Simulation summary

wurtzite AlN in P63mc, Y on Al's site next to Zn on Al's site, charge 0, spin 1/2, about Cs symmetry, nucleus: Al with 4 N at 1.85 to 1.91 Å, 3.38 Å from the atom with the most spin, mean of 2 alike by r2SCAN on HSE06 geometries (remark: the sign means little, as η is near 1) => ²⁷Al CQ 3.17 MHz
monoclinic HfO2 in P21/c, Ti on Hf's site next to interstitial H, net spin 0 μB at charge -1 and 1 μB at charge -2, in a metastable form at charge -2 by HSE (remark: one charge is never the lowest (negative U); the pair isn't bound at some charges) => ε(−/2−) − Ev 4.38 eV, Ec − ε(−/2−) 1.34 eV
the reaction Al(C2H5)(EtCp)* → Al(EtCp)* + C2H5* on Al-terminated Ni2Al3(10-11) by r2SCAN+rVV10//rev-vdW-DF2 (remark: the same calculation in rev-vdW-DF2 missed its lab check; an adsorbate's ring lies on the surface, and has nearly left its metal; the barrier may be too low, as DFT didn't follow the whole path; the barrier may be far too high, as the path may not begin at the reactant's lowest pose) => intrinsic activation energy of the surface step, from the adsorbed reactant 0.59 eV
amorphous indium-gallium oxide (3:1 In:Ga), Ga atom (bonded to 4 O; 3.24 Å from the defect) at interstitial H (charge -1; as a hydroxyl; nearest metals In at 2.6 Å, In at 2.6 Å, In at 3.0 Å, In at 3.0 Å and Ga at 3.2 Å) by r²SCAN (remark: such values missed their lab check; a learned potential made the glass; it may ionize in a larger cell; metals trap two of the electrons, and in HSE06 such forms are almost never as stable as charge +1; includes a lasting rearrangement of the glass) => C_Q(⁷¹Ga) 25.1 MHz, asymmetry parameter of the nuclear quadrupole interaction 0.27
Si2Cl6 adsorbed on fluorinated rutile TiO2(110), with 5.2 terminal F and 5.2 bridging F per nm², coverage 0.87 per nm², reacted: split into 2 × SiFCl3 (with F from the surface, unbound), 1 Si-Si bond opened by rev-vdW-DF2//r2SCAN+rVV10 (remark: not checked against measurements; electrons probably enter the slab's conduction band, so it's sensitive to the cell and method; depends on the slab's thickness; the surface is metastable, as it has a lower form; other products may be lower) => reactive adsorption energy relative to the gas-phase molecule (negative = exothermic) -2.52 eV
amorphous InGaZnO4 with a low mass density of 5.24 g cm⁻³, O atom (neighbours Ga at 1.75 Å (which has 3 O), Ga at 1.90 Å (4 O), Zn at 1.96 Å (4 O); 2.95 Å from the defect) at an O vacancy (charge +2; the missing O was bonded to 2 In and 1 Ga; nearest metals In at 2.4 Å, Ga at 2.5 Å, In at 2.6 Å, Ga at 3.2 Å and In at 3.4 Å), convolved with a 1 eV broadening function, energies calibrated on the observed peak of ZnO by LAK with a full core hole on r2SCAN geometries (remark: such values missed their lab check; a learned potential made the glass) => rising-edge energy at 0.25 Mb in the O K-edge absorption spectrum 531.05 eV, O K-edge XAS intensity-weighted average energy (IWAE, 528–548 eV) 538.60 eV, oxygen K-edge absorption peak energy (1st of 3 peaks) 531.6 eV, hν at the 2nd of 3 O K-edge absorption maxima 533.1 eV, energy of the 3rd of 3 absorption maxima at the oxygen K edge 537.4 eV
orthorhombic HfSi2 in Cmcm, isolated [001] nanowire with a diameter of 0.58 nm, made, 6 atoms/cell, cell formula Hf2Si4 by r²SCAN (remark: its moments are unsure; another spin state competes) => electronic density of states at the Fermi energy, N(EF) 0.247 states/(eV atom)
clean cation-polar (A) InP(111)-2×2 surface, reaction AsH3(g) → AsH2* + H* (dissociative adsorption; AsH2 goes to the In atom and H to the P atom) at two bonded surface atoms (bare In and bare P), 1.80 nm² surface cell by rev-vdW-DF2//r2SCAN+rVV10 (remark: r2SCAN+rVV10 missed its lab check on barriers) => transition-state energy relative to the adsorbed state 0.84 eV, transition state energy with respect to the isolated reactants 0.54 eV, reverse barrier height Eb,rev 1.24 eV